Computed values

- Bi3 S6 Te1 (space group P2₁/m, #11), (201̄) face: r²SCAN+rVV10 work function 5.38 eV
- Ir3InGa2 (space group P4/mmm), (001) surface: r²SCAN work function 3.78 eV
- Ni5Ge3 (space group C2/c), (31-3) surface, no spin: r²SCAN work function 4.87 eV
- As5 Sr8 Te1 (space group I4̄, #82), (100) face: r²SCAN+rVV10 work function 2.02 eV
- NiMn₂S₄ (nickel manganese sulfide) (space group Imma, #74), (011) face: r²SCAN work function 5.90 eV
- LaNi₄Si (lanthanum nickel silicide) (space group Cmmm, #65), (221) face, spin polarisation off: LDA work function 3.96 eV
- V5Si3 (space group I4/mcm), (411) surface: GGA-PBEsol work function 4.33 eV
- Ti-Ga-Al compound TiGaAl₂ (space group P4/mmm, #123), (212) face: r²SCAN work function 4.23 eV